First-principles data

| Compound | Space group | System | Theory | Remark | Result |
|---|---|---|---|---|---|
| ScPtGaAl | Cmc21 | - | HSE06 hybrid DFT | - | calculated bandgap 0.00 eV |
| cubic ordered Sr₀.₅Ca₀.₅Ga₂ | F4̄3m | point defect Sr_Ca⁰, vs. pure elements, 48 atoms/cell | r2SCAN meta-GGA | - | E_form 0.08 eV |
| tetragonal ScRhPtSn | I4̄m2 | - | HSE06 hybrid DFT | - | calculated bandgap 0.00 eV |
| LaYPt4Ni6 | Immm | - | GGA-PBEsol | - | magnetic moment per atom 0.14 μ_B/atom |
| NpOSe | P4/nmm | Sb substituting for Se, 1 in 8 | PBEsol+U | doubtful | density of electronic states g(E) within roughly 0.4 eV on either side of the Fermi level 0.446 states/eV per atom; spin polarization ratio near the Fermi energy 34.61 % |
| AgCuSn | F-43m | (110) surface, 4.3 Å film | HSE06 hybrid DFT | - | density of electronic states g(E) within roughly 0.2 eV on either side of the Fermi level 0.528 states/eV per atom |
| Ir4Ni | I4/m | (100) surface, 11.9 Å film | r2SCAN meta-GGA | - | surface energy per unit area 3.36 J m-2 |
| PdNi₄ | - | slab cut parallel to the (110) plane, ~8 Å slab cut parallel to {210} of the cubic parent structure, with Co occupying the outermost Ni sites | r2SCAN meta-GGA | - | workfunction 4.33 eV |
| orthorhombic PtAu₃ | Pmm2 | point defect Cᵢ⁰, Pt-rich environment, 32 atoms per supercell | SevenNet-l3i5 (machine-learned potential) | - | E_form 2.42 eV |
| HfMoSn3Se10 | Cm | sheet, 1 layer | rev-vdW-DF2 | - | cleavage energy Ecl 0.35 J m-2 |
| tetragonal Sn₂TiO₄ | P4₂/mbc | point defect Pt_Sn, 1 in every 8 substituted | r²SCAN-L | doubtful: it includes the strain energy of another functional's geometry | substitutional energy 4.10 eV |
| monoclinic Ti₂Pd₃ | C2/m | point defect Mg_Pd (next to 7 Pd and 5 Ti), 1 in every 18 substituted | r2SCAN meta-GGA | - | substitutional energy 1.03 eV |
| rhombohedral K₃LaBr₆ | R3̄ | point defect Na_K (site 1 of 2), 1 in every 12 substituted | r2SCAN meta-GGA | - | unit cell dimension a 8.229 Å; c lattice constant 20.43 Å; average of the 6 shortest interatomic distances from the doping site 3.079 Å; relative change in volume per atom -2.408 % |
| Ta2MoCo | P4/mmm | (110) surface, 4.5 Å film | vdW-DF-C09 | doubtful: it includes the strain energy of another functional's geometry | surface energy per unit area 2.96 J m-2 |
| triclinic AgCN₄H₄ | P1̄ | point defect Pt_Ag, 1 in every 4 substituted | SevenNet-0+D3(BJ) (machine-learned potential) | - | substitutional energy 0.72 eV |
| Zr3TiN4 | I4/mmm | (100) surface, 9.0 Å film | optB88-vdW | - | workfunction 2.28 eV |